Simulation summary

According to rev-vdW-DF2, scandium incorporated substitutionally at one lattice site 2.0 Å into ferromagnetic nickel from its (111) surface has a z(Sc) − z(top atoms of clean surface) of -1.87 Å, a displacement Δr of Sc from its nominal lattice site of 0.13 Å, a Sc–Ni nearest-neighbour distance of 2.50 Å, a Bader charge on Sc of 1.33 e, a magnetic moment change of the slab of -3.2 μ_B and a maximum displacement of the host atoms of 0.19 Å. According to rev-vdW-DF2, SiH3Cl(ads) → SiH3(ads) + Cl(ads) over Cl-precovered (7.2 per nm²) Ru/Si-terminated RuSi(110) of the CsCl type (0.97 nm² cell) (remark: the saddle has no imaginary mode on a rigid slab; the surface itself rearranges; the layer rearranges into a higher form than its reference, and a lower one may exist) has a length of the breaking Si-Cl bond in the transition state of 2.62 Å, a net Bader charge of the adsorbate at the transition state of -0.08 e and a ZPVE correction to the forward barrier height of -0.04 eV. According to DD-r2SCAN, a F interstitial defect paired with an Al-on-Si substitution in α-quartz SiO2 (net spin 1 μB at charge -1 and 0 μB at charge -2) (remark: it has rearranged away from the named sites; the pair isn't bound at some charges; such values missed their lab check) has a Franck–Condon energy E_FC in final charge state -1, from the ground-state geometry of initial charge state -2 of 1.85 eV and a Franck–Condon energy E_FC in final charge state -2, from the ground-state geometry of initial charge state -1 of 2.13 eV. At the HSE06+rVV10 on r2SCAN+rVV10 geometries level, one Sr atom on a free-standing 1H-MoSe2 sheet with an O impurity on one Se site of the upper surface (where it lands from above, in a periodic sheet of 81 atoms) shows an energy of the highest occupied state referenced to the atom-side vacuum level of -3.62 eV and an ε_LUMO relative to E_vac on the atom's side of -3.16 eV. According to rev-vdW-DF2, CH3F adsorbed on the Al-terminated NiAl(100) surface (remark: this method missed its lab check on binding energies) has a harmonic-oscillator adsorption free energy at 10 Pa, 200 °C of 0.66 eV, a harmonic-oscillator adsorption free energy at 10 Pa, 300 °C of 0.87 eV and a harmonic-oscillator adsorption free energy at 10 Pa, 400 °C of 1.07 eV. At the LAK on r2SCAN geometries level, an H atom (neighbours In at 1.87 Å (which has 5 O), In at 1.97 Å (5 O); nearest O at 2.55 and 2.71 Å) at an O vacancy holding one H (charge +1; as H on metal; the missing O was bonded to 2 In and 1 Ga; nearest metals In at 1.9 Å, In at 2.1 Å, Ga at 2.7 Å, Ga at 3.1 Å and Ga at 3.4 Å) in amorphous 3:2:1 indium-gallium-zinc oxide (remark: such values missed their lab check, which had only other elements; a learned potential made the glass) shows a ²H C_Q of 0.063 MHz and a η_Q of 0.18. At the RPBE//r2SCAN+rVV10 level, the removal of one surface atom as CBr4(g) on diamond(100)-(2×1), with one H on each dimer atom, after replacing 7.9 H per nm² by Br (1.01 nm² cell) (remark: not checked against measurements; an upper bound) shows an energy of removal at the most favourable site found, using surface ligands where any are needed of 6.02 eV. At the HISS level, an Al-on-Sc substitution in bixbyite Sc2O3 (on the Sc site with 6 O neighbours at a mean 2.12 Å, net spin 1 μB at charge +1 and 0 μB at charge 0, in a metastable form at charge +1) (remark: such values missed their lab check) shows an E_em^vert (e⁻ capture, initial q = +1) of 4.17 eV and a vertical photoionization energy for hole emission from charge state +1 of 2.48 eV. According to hybrid DFT (HSE06), a Fe interstitial defect in wurtzite GaN (net spin 5 μB at charge +3 and 4 μB at charge +2) has a ΔQ (+3/+2) of 1.62 amu^½ Å and a largest atomic displacement between the +3 and +2 charge states of 0.14 Å. According to r2SCAN with HSE06 band edges, a vanadium-on-Ge substitution in argutite (GeO2) (remark: less sure for a partly filled d or f shell; the host's gap may be too narrow; this method missed its lab check) has a charge-state transition level (0/+) referenced to the VBM of 1.34 eV, a charge-state transition level (0/+) under the CBM of 2.42 eV, a charge-state transition level (-/0) referenced to the VBM of 3.17 eV and a charge-state transition level (-/0) under the CBM of 0.58 eV. According to harmonic transition-state theory on optB88-vdW//rev-vdW-DF2, the elementary step (CH3)3CNH2* → (CH3)3CNH* + H* over Mo(110) in the presence of 1.7 adsorbed PhEt molecules per nm² (1.75 nm² cell, PhEt: ethylbenzene) (remark: the same calculation in rev-vdW-DF2 missed its lab check on clean surfaces' barriers; the barrier may be too high, as the path starts above the reactants' lowest state; the layer rearranges into a higher form than its reference, and a lower one may exist; the search may have missed a lower arrangement of the layer; may be too fast, as any rise to the separated fragments isn't counted) has a log10 of the forward rate constant in s⁻¹ at 200 °C of 3.7, a log10 of the forward rate constant in s⁻¹ at 300 °C of 5.3 and a log10 of the forward rate constant in s⁻¹ at 400 °C of 6.4. According to DFT (r2SCAN), (111) cleavage through a layer of interstitial Fe in Si [Fd-3m] (1.95 Fe per nm² or 1 per 4 primitive cells of the plane, neutral cell, cut between atomic planes 2.36 Å apart) (remark: not checked against measurements) has a rigid ΔW_sep per Fe atom (doped minus pure crystal) of -0.95 eV, a theoretical cohesive strength for rigid-block separation of 19.6 GPa and a relative shift of the maximum traction from the pure-crystal value of -11.8 %.